Calculated properties

LDA predicts that an orthorhombic Ni₂AgSn(100) slab [Ama2] (d_slab = 6.6 Å) has a N(E) within ~0.2 eV of E_F of 0.751 states/eV per atom.
HSE06 gives Pd3Ag2Sn [Cmmm] a N(E) within ~0.2 eV of E_F of 0.208 states/eV per atom.
r2SCAN predicts that a tetragonal Ni₂AgAl₃(110) slab [P4/mmm] (d_slab = 8.1 Å) has a N(E) within ~0.2 eV of E_F of 0.449 states/eV per atom.
HSE06 gives the (110) surface of IrPt8 [I4/mmm] (11.7 Å film) a N(E) within ~0.2 eV of E_F of 1.160 states/eV per atom.
PBEsol predicts that monoclinic Mg₂Ga₂Al₃ [C2/m] has a N(E) within ~0.2 eV of E_F of 0.296 states/eV per atom.
r2SCAN predicts that tetragonal HfZrCoSi₂ [I4̄m2] has a N(E) within ~0.2 eV of E_F of 0.524 states/eV per atom, an electron spin polarization in an energy window around E_F of 33.70 % and a largest local magnetic moment (spin contribution) of 1.353 Bohr magnetons.
r2SCAN gives a tetragonal La₂ScZn(110) slab [P4mm] (d_slab = 10.0 Å) a N(E) within ~0.2 eV of E_F of 1.137 states/eV per atom.
PBEsol gives a rhombohedral Zr₂TiVC₄(112̄0) slab [R3m] (d_slab = 4.7 Å) a N(E) within ~0.2 eV of E_F of 0.426 states/eV per atom.
r2SCAN predicts that a fluorite-type NiSi₂(311) slab (d_slab = 14.6 Å) has a N(E) within ~0.2 eV of E_F of 0.191 states/eV per atom.
optPBE-vdW gives a tetragonal RhPd₄Ni₄(110) slab [I4/mmm] (d_slab = 22.4 Å) a N(E) within ~0.2 eV of E_F of 1.441 states/eV per atom, an electron spin polarization in an energy window around E_F of -59.25 % and a largest local magnetic moment (spin contribution) of 0.947 Bohr magnetons.
r²SCAN+SOC predicts that orthorhombic W₂PtPd₃ [Pmm2] has a N(E) within ~0.2 eV of E_F of 0.532 states/eV per atom.
HSE06+D3(BJ) predicts that a nanosheet of trigonal FeNiTe [P3̄m1] (1-layer slab) has a N(E) within ~0.2 eV of E_F of 0.317 states/eV per atom, an electron spin polarization in an energy window around E_F of -28.88 % and a largest local magnetic moment (spin contribution) of 3.171 Bohr magnetons.
r²SCAN+rVV10 gives a tetragonal Rh₄CoAl₅(110) slab [P4/mmm] (d_slab = 8.3 Å) a N(E) within ~0.2 eV of E_F of 0.381 states/eV per atom, an electron spin polarization in an energy window around E_F of -21.45 % and a largest local magnetic moment (spin contribution) of 1.142 Bohr magnetons.
r²SCAN+rVV10 gives a hexagonal Fe₂Si(101̄0) slab [P6̄2m] (d_slab = 22.2 Å) a N(E) within ~0.2 eV of E_F of 0.456 states/eV per atom, an electron spin polarization in an energy window around E_F of -53.04 % and a largest local magnetic moment (spin contribution) of 2.763 Bohr magnetons.
LDA gives a (100)-oriented slab of Sc₂Zn₂Sn (thickness ≈ 10 Å, indices referred to the ordered cell) a N(E) within ~0.2 eV of E_F of 0.751 states/eV per atom.
r2SCAN gives an orthorhombic IrCo₆Ni₅(001) slab [Immm] (d_slab = 15.7 Å) a N(E) within ~0.2 eV of E_F of 0.880 states/eV per atom, an electron spin polarization in an energy window around E_F of -62.82 % and a largest local magnetic moment (spin contribution) of 2.145 Bohr magnetons.
r²SCAN+SOC predicts that the (001) surface of BaSrGe3 [Cmcm] (8.4 Å film) has a N(E) within ~0.2 eV of E_F of 0.381 states/eV per atom.
BEEF-vdW predicts that hexagonal NiWP₂ [P6₃/mmc] has a N(E) within ~0.2 eV of E_F of 0.275 states/eV per atom.
LDA predicts that tetragonal Ta₂Ru [P4/mmm] has a N(E) within ~0.2 eV of E_F of 0.834 states/eV per atom.
r2SCAN predicts that a monoclinic Ag₅Sn(010) slab [C2/m] (d_slab = 8.8 Å) has a N(E) within ~0.2 eV of E_F of 0.238 states/eV per atom.
HSE06 predicts that a tetragonal Sc₈InS₄(101) slab [I4/m] (d_slab = 10.3 Å) has a N(E) within ~0.2 eV of E_F of 0.564 states/eV per atom.
LDA gives trigonal Nb₂C [P3̄m1] a N(E) within ~0.2 eV of E_F of 0.516 states/eV per atom and a mean Fermi velocity ⟨v_F⟩ of 2.735 10⁵ m/s.
PBEsol predicts that a L12 ZrAl₃(111) slab (d_slab = 9.4 Å) has a N(E) within ~0.2 eV of E_F of 0.358 states/eV per atom.
optPBE-vdW gives a perovskite CaCrO₃(001) slab (d_slab = 10.5 Å) (remark: not the ground state) a N(E) within ~0.2 eV of E_F of 0.595 states/eV per atom, an electron spin polarization in an energy window around E_F of 100 % and a largest local magnetic moment (spin contribution) of 2.116 Bohr magnetons.
HSE12 gives the (100) surface of LaCoAl [P21/c] (9.4 Å film) a N(E) within ~0.2 eV of E_F of 0.522 states/eV per atom.
LDA gives orthorhombic MnCo [Pmma] a N(E) within ~0.2 eV of E_F of 0.975 states/eV per atom and a mean Fermi velocity ⟨v_F⟩ of 2.808 10⁵ m/s.
r²SCAN+D3(BJ) predicts that an orthorhombic Pd₅Zn₂Si(100) slab [Pbam] (d_slab = 5.4 Å) has a N(E) within ~0.2 eV of E_F of 0.402 states/eV per atom.
HSE12s gives a monoclinic Au₈In(100) slab [C2/m] (d_slab = 17.2 Å) a N(E) within ~0.2 eV of E_F of 0.240 states/eV per atom.
HSE06 predicts that an orthorhombic In₂AlSb₃(100) slab [Pmmn] (d_slab = 5.0 Å) (remark: doubtful) has a N(E) within ~0.2 eV of E_F of 0.244 states/eV per atom.
HSE06 gives a (010)-oriented slab of Sc₄FeGa (thickness ≈ 12 Å, indices referred to the ordered cell, Hf substituted for the outermost Sc) a N(E) within ~0.2 eV of E_F of 0.648 states/eV per atom.
WC predicts that a (110)-oriented slab of Zr₃Fe₂Cu (about 9 Å thick, with silver in place of the outermost copper) has a N(E) within ~0.2 eV of E_F of 0.861 states/eV per atom.
r²SCAN+SOC predicts that an orthorhombic MoIr₂(100) slab [Pnma] (d_slab = 7.1 Å) has a N(E) within ~0.2 eV of E_F of 1.032 states/eV per atom.